Computed values

crystal	system	theory	remark	initial-state In 1s binding-energy shift (relative to its element's mean in the defect-free film) [eV]	initial-state In 1s binding-energy shift (relative to the same atom without the defect) [eV]
amorphous InGaZnO4 of low density (5.24 g/cm³)	In atom (bonded to 5 O; 3.88 Å from the defect) at an O vacancy holding two H (charge 0; as two H on metals; the missing O was bonded to 2 Ga and 1 Zn; nearest metals Ga at 1.9 Å, Zn at 2.1 Å, Ga at 2.2 Å, In at 3.4 Å and Ga at 3.7 Å)	r2SCAN meta-GGA	not checked against measurements; a learned potential made the glass; with the core hole its sign may differ	-0.46	0.05